Computed values

- Mo2VO6 (P42/mnm), (001) surface, 4.2 Å film: SevenNet-l3i5 (machine-learned potential) E_surf 1.89 J m⁻²
- TiMo4 (R-3m), (0001) facet, 18.1 Å thick layer: LDA (remark: doubtful: it includes the strain energy of another functional's geometry) E_surf 3.31 J m⁻²
- RhPt3 (Pm-3m), (111) facet, 6.7 Å thick layer: WC (remark: doubtful: it includes the strain energy of another functional's geometry) E_surf 2.24 J m⁻²
- CaAu2Si2 (I4/mmm), (100) facet, 6.5 Å thick layer: PET-OMat-S (machine-learned potential) E_surf 0.81 J m⁻²